Simulation summary

Formula, Space group, System, Theory, Remark, Result
Cu2GeS3, Imm2, "Te substituting for S (next to 2 Cu and 2 Ge), 1 in 15", DFT-r2SCAN, -, substitutional energy 0.82 eV
In5AlAs6, P31m, "(10-10) surface, film thickness 6.4 Å", DFT-HSE06, -, electron affinity 3.97 eV
ZrNi5Pt3, Imm2, -, N12, -, density of states within about 0.4 eV of the Fermi energy 1.264 states/eV per atom; spin polarisation near the Fermi level -23.01 %; highest spin magnetic moment among all atomic sites 0.374 μB
ScRu4Sn6, I-42m, -, PET-OMAD-S (machine-learned potential), without LO-TO splitting, highest optical phonon frequency at Γ 284 cm^-1
Si6CSn2Ge3, C2, -, SevenNet-0 (machine-learned potential), -, enthalpy of formation 0.18 eV/atom
β1-K2UF6, -, "(10-10) surface, film thickness 11.3 Å", DFT-r2SCAN, -, highest spin magnetic moment among all atomic sites 1.663 μB
CuIn5, I4/mcm, -, GAM, -, density of states within about 0.4 eV of the Fermi energy 0.371 states/eV per atom
AgZnTe2, I-42d, "(110) surface, 4.4 Å film", DFT-r2SCAN, -, work function 5.75 eV
Cu3Ge, Pm-3m, "(111) surface, film thickness 14.8 Å", DFT-PBEsol, -, surface energy per unit area 1.09 J/m2
β-Li3TaO4, -, "rhenium atom occupying a tantalum lattice site, 1 out of 4", DFT-PBEsol, -, net spin magnetic moment per cell 2 μB
Rb2NaHgF6, Fm-3m, -, r2SCAN+SOC, "doubtful: the cells may differ in a second way, such as a distortion that only some of them made, so their differences needn't come from the stated change", density of states within about 0.4 eV of the Fermi energy 0.508 states/eV per atom
Zn3Al3Ga2, R-3m, -, BEEF-vdW, -, V/N 16.7 Å^3/atom